Within HSE06 ΔSCF on r²SCAN geometries, a Zn atom (with a share of the trapped electrons; neighbours O at 1.92, 2.00 and 2.18 Å; nearest metal Ga at 2.34 Å; 4.05 Å from the defect) at interstitial H (charge -1; as a hydroxyl; nearest metals Ga at 2.4 Å, In at 2.7 Å, In at 2.7 Å, In at 2.8 Å and In at 2.8 Å) in amorphous In-Ga-Zn-O (In:Ga:Zn = 2:1:1) (remark: not checked against measurements; a learned potential made the glass; metals trap two of the electrons, and in HSE06 such forms are almost never as stable as charge +1; without the cell's charged background, about 0.2 eV higher per unit of positive charge) is found to have a Zn 2p binding energy relative to the average for zinc in the defect-free film of -0.14 eV.

A Zn atom (neighbours O at 1.90, 1.94, 1.97 and 1.98 Å; nearest metal Zn at 2.81 Å) in amorphous Ga-Zn-O with Ga:Zn = 5:1 (defect-free, melt-quenched sample 1) was studied in r²SCAN ΔSCF (remark: not checked against measurements; a learned potential made the glass), where its Zn 2p binding energy relative to the average for zinc in the defect-free film equals -0.54 eV.

Within r²SCAN ΔSCF, interstitial Zn in InGaZnO4 in P2/m (Ga and Zn ordered in rows, charge +2, on the In site with 6 O at 2.17 to 2.23 Å, atom: Zn with 4 O at 1.93 to 1.94 Å, 1 In at 2.47 Å, 2 Zn at 2.67 Å and 1 Ga at 2.71 Å, part of the defect) (remark: such values missed their lab check, which had only other elements; metastable, as the same atoms form a lower defect) is found to have a Zn 2p core-level shift relative to the perfect crystal of 1.43 eV, an initial-state contribution to the Zn 2p core-level shift relative to the perfect crystal of 2.11 eV and a final-state term of the Zn 2p CLS (referenced to the defect-free bulk) of -0.68 eV.

Within r²SCAN ΔSCF, the metal atom (of those within 4 Å) whose 1s level changes most at an O vacancy (charge +2) in amorphous In-Zn oxide (In:Zn = 1:3) (remark: not checked against measurements; a learned potential made the glass; without the cell's charged background, about 0.2 eV higher per unit of positive charge; some sites include a lasting rearrangement of the glass) is found to have a ΔE$_B$(Zn 2p) relative to the Zn average in the defect-free film (mean of 15 sites where the atom is Zn) of 0.40 eV, a minimum Zn 2p core-level binding-energy shift over 15 Zn sites (relative to the Zn mean in the defect-free film) of 0.01 eV, a ΔBE(Zn 2p) relative to the Zn mean in the defect-free film (max of 15 Zn sites) of 0.65 eV, a mean Zn 2p core-level binding-energy shift over the 7 sites bonded to 3 O (relative to the Zn mean in the defect-free film) of 0.53 eV and a mean Zn 2p core-level binding-energy shift over the 8 sites bonded to 4 O (relative to the Zn mean in the defect-free film) of 0.29 eV.

A Zn atom (neighbours O at 1.84, 1.88 and 1.90 Å; nearest metal Zn at 2.79 Å; 2.88 Å from the defect) at interstitial H (charge +1; as a hydroxyl; nearest metals Zn at 2.3 Å, Ga at 2.5 Å, Zn at 2.5 Å, In at 2.6 Å and Zn at 2.9 Å) in amorphous In-Ga-Zn oxide (In:Ga:Zn = 1:1:4) was studied in r²SCAN ΔSCF (remark: not checked against measurements; a learned potential made the glass; includes a lasting rearrangement of the glass; without the cell's charged background, about 0.2 eV higher per unit of positive charge), where its Zn 2p binding energy relative to the average for zinc in the defect-free film equals 0.84 eV.

Within LAK ΔSCF on r²SCAN geometries, a Zn atom (with a share of the trapped electrons; neighbours O at 1.97, 1.97 and 2.20 Å; nearest metal Zn at 2.47 Å; 3.68 Å from the defect) at interstitial H (charge -1; as a hydroxyl; nearest metals Ga at 2.5 Å, Ga at 2.6 Å, Ga at 2.6 Å, In at 2.7 Å and Ga at 3.4 Å) in amorphous In-Ga-Zn-O (In:Ga:Zn = 1:2:1) (remark: not checked against measurements; a learned potential made the glass; metals trap two of the electrons, and in HSE06 such forms are almost never as stable as charge +1; includes a lasting rearrangement of the glass; without the cell's charged background, about 0.2 eV higher per unit of positive charge) is found to have a Zn 2p binding energy relative to the average for zinc in the defect-free film of -0.41 eV.

A Zn atom (neighbours O at 1.95, 2.00, 2.00 and 2.02 Å; nearest metal In at 3.08 Å) in amorphous In-Ga-Zn-O (In:Ga:Zn = 2:1:2) (defect-free, melt-quenched sample 3) was studied in r²SCAN ΔSCF (remark: not checked against measurements; a learned potential made the glass), where its Zn 2p binding energy relative to the average for zinc in the defect-free film equals 0.20 eV.

Within HSE06 ΔSCF on r²SCAN geometries, a Zn atom (neighbours O at 1.96, 1.96, 1.98 and 2.08 Å; nearest metal In at 2.88 Å; 2.36 Å from the defect) at interstitial H (charge +1; as a hydroxyl; nearest metals Zn at 2.3 Å, Zn at 2.4 Å, In at 2.6 Å, In at 2.6 Å and In at 2.8 Å) in amorphous In-Ga-Zn oxide (In:Ga:Zn = 3:1:2) (remark: not checked against measurements; a learned potential made the glass; without the cell's charged background, about 0.2 eV higher per unit of positive charge) is found to have a Zn 2p binding energy relative to the average for zinc in the defect-free film of -0.23 eV.

Within HSE06 ΔSCF on r²SCAN geometries, a Zn atom (neighbours O at 1.94, 1.97, 2.07 and 2.42 Å; H at 1.64 Å; nearest metal Zn at 2.93 Å; 1.64 Å from the defect) at an O vacancy holding one H (charge +1; as H on metal; the missing O was bonded to 1 In and 3 Zn; nearest metals Zn at 1.8 Å, In at 2.1 Å, Zn at 2.4 Å, Zn at 2.4 Å and In at 3.6 Å) in amorphous In-Ga-Zn-O (In:Ga:Zn = 5:1:6) (remark: not checked against measurements; a learned potential made the glass; without the cell's charged background, about 0.2 eV higher per unit of positive charge) is found to have a Zn 2p binding energy relative to the average for zinc in the defect-free film of 0.05 eV.

Within LAK ΔSCF on r²SCAN geometries, a Zn atom (with a share of the trapped electrons; neighbours O at 1.93, 2.05 and 2.06 Å; nearest metal Zn at 2.50 Å; 3.02 Å from the defect) at interstitial H (charge -1; as a hydroxyl; nearest metals Ga at 2.3 Å, Zn at 2.4 Å, Zn at 2.5 Å, Zn at 2.6 Å and Zn at 2.6 Å) in amorphous In-Ga-Zn-O (In:Ga:Zn = 1:3:6) (remark: not checked against measurements; a learned potential made the glass; metals trap two of the electrons, and in HSE06 such forms are almost never as stable as charge +1; includes a lasting rearrangement of the glass; without the cell's charged background, about 0.2 eV higher per unit of positive charge) is found to have a Zn 2p binding energy relative to the average for zinc in the defect-free film of 0.05 eV.

A Zn atom (neighbours O at 1.92 and 1.92 Å; H at 1.55 Å; nearest metal Zn at 2.90 Å; 1.55 Å from the defect) at an O vacancy holding two H (charge 0; as two H on metals; the missing O was bonded to 1 In and 2 Zn; nearest metals Zn at 2.2 Å, In at 2.2 Å, Zn at 2.4 Å, In at 2.9 Å and Zn at 3.2 Å) in amorphous In-Ga-Zn-O (In:Ga:Zn = 2:1:3) was studied in LAK ΔSCF on r²SCAN geometries (remark: not checked against measurements; a learned potential made the glass), where its Zn 2p binding energy relative to the average for zinc in the defect-free film equals 1.04 eV.

A Zn atom (neighbours O at 1.92, 1.94, 2.04 and 2.13 Å; nearest metal Ga at 3.02 Å) in amorphous In-Ga-Zn oxide (In:Ga:Zn = 3:2:1) (defect-free, quenched sample 2) was studied in r²SCAN ΔSCF (remark: not checked against measurements; a learned potential made the glass), where its Zn 2p binding energy relative to the average for zinc in the defect-free film equals 0.23 eV.

Within r²SCAN ΔSCF, a Zn atom (with a share of the trapped electrons; neighbours O at 1.98, 2.06 and 2.10 Å; nearest metal Zn at 2.62 Å; 4.12 Å from the defect) at interstitial H (charge -1; as a hydroxyl; nearest metals Zn at 2.0 Å, In at 2.4 Å, In at 2.7 Å, In at 2.7 Å and In at 3.0 Å) in amorphous In-Zn-O with In:Zn = 1:1 (remark: not checked against measurements; a learned potential made the glass; metals trap two of the electrons, and in HSE06 such forms are almost never as stable as charge +1; without the cell's charged background, about 0.2 eV higher per unit of positive charge) is found to have a Zn 2p binding energy relative to the average for zinc in the defect-free film of 0.16 eV.

Within r²SCAN ΔSCF, a Zn atom (neighbours O at 1.92, 1.98 and 2.06 Å; H at 1.74 Å; nearest metal Zn at 2.74 Å; 1.74 Å from the defect) at interstitial H (charge -1; as H on metal; nearest metals Zn at 1.7 Å, In at 2.3 Å, In at 2.4 Å, In at 2.5 Å and In at 3.0 Å) in amorphous In-Ga-Zn-O (In:Ga:Zn = 4:1:1) (remark: not checked against measurements; a learned potential made the glass; usually not the lowest form at this charge; includes a lasting rearrangement of the glass; without the cell's charged background, about 0.2 eV higher per unit of positive charge) is found to have a Zn 2p binding energy relative to the average for zinc in the defect-free film of 0.06 eV.

Within LAK ΔSCF on r²SCAN geometries, a Zn atom (neighbours O at 1.94, 1.95, 1.95 and 2.06 Å; nearest metal Ga at 3.10 Å; 2.58 Å from the defect) at interstitial H (charge +1; as a hydroxyl; nearest metals Zn at 2.5 Å, In at 2.5 Å, Ga at 2.5 Å, Zn at 2.6 Å and In at 2.7 Å) in amorphous In-Ga-Zn-O (In:Ga:Zn = 1:3:2) (remark: not checked against measurements; a learned potential made the glass; without the cell's charged background, about 0.2 eV higher per unit of positive charge) is found to have a Zn 2p binding energy relative to the average for zinc in the defect-free film of 0.14 eV.

Within r²SCAN ΔSCF on HSE06 geometries, a Zn atom (bonded to 4 O at 1.93 to 2.16 Å; 2.2 Å from the defect's centre; 6.8 Å into the amorphous InGaZnO4 from the interface) at an O vacancy (charge 0; 6.5 Å into the amorphous InGaZnO4 from the interface) in a stack of amorphous InGaZnO$_4$ with an amorphous HfO$_2$ overlayer (remark: atoms' shifts narrowly missed their lab check; one small model of the interface) is found to have a Zn 2p core-level shift with respect to the mean binding energy in the interior of a-InGaZnO$_4$ without the defect of 0.42 eV.

A Zn atom (neighbours O at 1.88, 1.96, 1.97 and 2.02 Å; nearest metal Zn at 2.98 Å; 2.59 Å from the defect) at interstitial H (charge +1; as a hydroxyl; nearest metals Zn at 2.4 Å, In at 2.5 Å, Zn at 2.6 Å, In at 2.7 Å and Ga at 3.0 Å) in amorphous In-Ga-Zn oxide (In:Ga:Zn = 4:2:3) was studied in HSE06 ΔSCF on r²SCAN geometries (remark: not checked against measurements; a learned potential made the glass; without the cell's charged background, about 0.2 eV higher per unit of positive charge), where its Zn 2p binding energy relative to the average for zinc in the defect-free film equals 0.50 eV.

A random atom in amorphous In-Ga-Zn oxide (In:Ga:Zn = 1:1:2) (defect-free) was studied in HSE06 ΔSCF on r²SCAN geometries (remark: not checked against measurements; a learned potential made the glass), where its Zn 2p XPS binding-energy shift from the element's mean in the defect-free film (12-site average) equals -0.09 eV, its Zn 2p core-level binding energy shift relative to the Zn average in the defect-free film (minimum over 12 sites) equals -0.54 eV, its highest Zn 2p core-level shift among 12 sites, relative to the mean Zn 2p binding energy of the defect-free film equals 0.40 eV, its dispersion (1 s.d.) of zinc 2p core-level shifts among 12 sites equals 0.27 eV, its mean Zn 2p core-level binding-energy shift over the 8 sites bonded to 4 O (relative to the Zn mean in the defect-free film) equals -0.18 eV and its mean Zn 2p core-level binding-energy shift over the 4 sites bonded to 5 O (relative to the Zn mean in the defect-free film) equals 0.09 eV.

Within r²SCAN ΔSCF on HSE06 geometries, a Zn atom (bonded to 4 O at 1.90 to 2.02 Å; 6.2 Å into the amorphous InGa3Zn2O8 from the interface) in a stack of amorphous InGa$_3$Zn$_2$O$_8$ with an amorphous HfO$_2$ overlayer (remark: atoms' shifts narrowly missed their lab check; one small model of the interface) is found to have a Zn 2p XPS peak shift towards higher binding energy from the average position inside the amorphous InGa$_3$Zn$_2$O$_8$ of -0.44 eV.

Within LAK ΔSCF on r²SCAN geometries, a Zn atom (neighbours O at 2.04, 2.07, 2.23, 2.29 and 2.39 Å; H at 1.71 Å; nearest metal Zn at 2.74 Å; 1.71 Å from the defect) at an O vacancy holding two H (charge 0; as two H on metals; the missing O was bonded to 2 In and 2 Zn; nearest metals Zn at 1.9 Å, In at 2.1 Å, In at 2.2 Å, Zn at 3.0 Å and Zn at 3.3 Å) in amorphous In-Zn-O with In:Zn = 1:2 (remark: not checked against measurements; a learned potential made the glass) is found to have a Zn 2p binding energy relative to the average for zinc in the defect-free film of -0.24 eV.

A pair made of the Zn self-interstitial and Cu replacing Zn (Zn$_{\mathrm{i}}$–Cu$_{\mathrm{Zn}}$) in ZnO (charge +1, atom: Zn with 4 O at 1.90 to 2.24 Å, 1 Cu at 2.27 Å and 2 Zn at 2.65 Å, part of the defect) was studied in HSE06 ΔSCF on r²SCAN geometries (remark: such values missed their lab check, which had only other elements), where its Zn 2p core-level shift relative to the perfect crystal equals 1.22 eV.

A Zn atom (neighbours O at 1.98, 2.01 and 2.02 Å; H at 1.69 Å; nearest metal Zn at 2.79 Å; 1.68 Å from the defect) at an O vacancy holding one H (charge -1; as H on metal; the missing O was bonded to 4 Zn; nearest metals Zn at 1.8 Å, Zn at 1.9 Å, Zn at 2.1 Å, Zn at 2.7 Å and Zn at 3.1 Å) in amorphous In-Zn-O with In:Zn = 1:5 was studied in LAK ΔSCF on r²SCAN geometries (remark: not checked against measurements; a learned potential made the glass; it may ionize in a larger cell; metals trap two of the electrons, and in HSE06 such forms are almost never as stable as charge +1; without the cell's charged background, about 0.2 eV higher per unit of positive charge), where its Zn 2p binding energy relative to the average for zinc in the defect-free film equals 0.67 eV.